{"formula": "In3Sn", "sg": "I4/mmm", "xc": "DFT (r2SCAN)", "ω_p [eV]": 9.34, "root mean square (RMS) electron velocity on the Fermi surface [×10⁵ m/s]": 13.8, "λ × ρ_0 [×10⁻¹⁶ Ω m²]": 8.19, "lowest Drude plasma frequency [eV]": 8.97, "highest plasma frequency ω_p in any direction [eV]": 10.04, "figure of merit ρλ along the optimal transport axis [×10⁻¹⁶ Ω m²]": 7.25}